DFT results

Ac1 Li4 Na2 P4 Sc1 (C2/m, no. 12) / HSEsol / longitudinal speed of sound in a polycrystal 5.518 km/s / transverse speed of sound in a polycrystal 3.451 km/s / elastic Debye temperature 432.8 K
SnSi3 (P3m1), -2% uniaxial strain along [0001] / GFN1-xTB (tight binding) / energy relative to the unstrained cell 3.961 meV/atom / uniaxial stress, positive in tension -2.674 GPa
Nb2 Ta1 V1 W2 (Cmmm, no. 65) / r2SCAN+SOC / density of states within about 0.2 eV of the Fermi level 1.028 states/eV per atom
Al1 In2 O6 Sc1 (C2/m, no. 12) / SG4 / calculated smallest direct gap 1.574 eV